crystal	space group	system	theory	remark	result
Sn2Ge2S3Se5	Pm	-	HSE06+D3	-	unit cell dimension a 6.254 Å; unit-cell parameter b 7.272 Å; lattice constant c 6.301 Å; volumetric mass density 5.063 g/cm3; nearest-neighbor distance averaged over all atoms 2.499 Å; conventional-cell β 90.92 °
Sc4RhPd2Ga	R-3m	-	GGA-PBEsol	-	B0 119 GPa
LaAu2Ag2	I4/mmm	(100) surface plane, film thickness 8.0 Å	r²SCAN	-	nearest-neighbor distance averaged over all atoms 2.845 Å; geometric slab thickness excluding atomic radii 6.232 Å; separation of the closest pair of atoms 2.783 Å
MoRu2Al	-	(110)-cut slab, thickness ~8 Å, Co replacing the outermost Ru atoms	HSE	doubtful	workfunction 4.6 eV
BaSrTiSe4	P2_1/m	aluminum-on-titanium substitution (AlTi), 1 out of 4	MACE-MPA-0 (machine-learned potential)	-	substitution energy 1.0 eV
Ti3TaC2N2	R-3m	Nb substituting for Ta, 1 in 4	BLYP	doubtful: it includes the strain energy of another functional's geometry	substitution energy 0.1 eV
TiGa2Al3	P-4m2	-	HSE	-	calculated band gap 0.0 eV
Ba4Ca5	I4/mmm	yttrium-on-barium substitution (YBa), 1 out of 12	r2SCAN+SOC	doubtful: it includes the strain energy of another functional's geometry	substitution energy 0.7 eV
Sr2TeBr2	R-3m	neutral hydrogen at an interstitial site (H_i), 35 atoms per supercell	ωB97X	doubtful	calculated widest band gap in the vicinity of the Fermi level 6.240 eV
Mg4Pd3	R-3	Li substituting for Pd, 1 in 12	r²SCAN	-	unit cell dimension a 12.01 Å; lattice constant c 5.561 Å; average bond length at the dopant site (14 nearest neighbors) 2.992 Å; change in average atomic volume 1.140 %
In2GaBAs4	Pmm2	-	r²SCAN	-	unit cell dimension a 3.965 Å; unit-cell parameter b 7.947 Å; lattice constant c 5.814 Å
Sc3Co2Al4	P-6	neutral aluminum-on-scandium antisite (AlSc), 27 atoms per supercell	GGA-PBEsol	-	electronic density of states near the Fermi level (within about 0.4 eV) 0.580 states/eV per atom; spin polarization ratio near the Fermi energy -7.09 %; total magnetization of the cell 1.355 μB; maximum atom-resolved spin moment 0.485 μB
Au7AgGa2Sb2	I4/mmm	neutral carbon at an interstitial site (C_i), 24 atoms per supercell	TM	-	electronic density of states near the Fermi level (within about 0.4 eV) 0.376 states/eV per atom
Sc5As4Se	I4/m	neutral native scandium interstitial (Sc_i), 30-atom supercell, referenced to the pure elements	r²SCAN	-	energy of formation 4.6 eV
Mg2CdZnSe4	Cm	(010) surface plane, film thickness 8.3 Å	HSE	-	calculated band gap 3.2 eV
Sc3Se	I-4	(110) surface plane, film thickness 7.8 Å	HSE	-	calculated band gap 0.0 eV
HgP2	Cm	-	GW (G₀W₀@r2SCAN)	-	calculated widest band gap in the vicinity of the Fermi level 0.975 eV; calculated HOMO-LUMO gap 0.975 eV
Y6GaSb2	P31m	neutral vacancy on the antimony sublattice (VSb), 27-atom supercell, referenced to the pure elements	GGA-PBEsol	-	energy of formation 3.8 eV
Li3TaO4 (lithium orthotantalate)	I-43m	zinc-on-lithium substitution (ZnLi), 1 out of 12	WC	-	total magnetization of the cell 1 μB; maximum atom-resolved spin moment 0.166 μB
Rb2PdF5	P4/mmm	bromine-on-fluorine substitution (BrF) (6-fold site), 1 out of 20	HSE	-	electronic density of states near the Fermi level (within about 0.4 eV) 0.025 states/eV per atom
Zr2FePt9	P4/mmm	hafnium-on-zirconium substitution (HfZr), 1 out of 4	GGA-PBEsol	not the ground state	unit cell dimension a 3.960 Å; lattice constant c 11.81 Å; average bond length at the dopant site (12 nearest neighbors) 2.810 Å; change in average atomic volume -0.143 %
CsBaIrH6	F-43m	(110) surface plane, film thickness 8.8 Å	GGA-PBEsol	-	ionization potential 4.1 eV
ScCu2Si	Cmcm	-	HSE	-	electronic density of states near the Fermi level (within about 0.4 eV) 0.345 states/eV per atom
HfNbZn2	P4/mmm	-	LDA	-	electronic density of states near the Fermi level (within about 0.4 eV) 0.667 states/eV per atom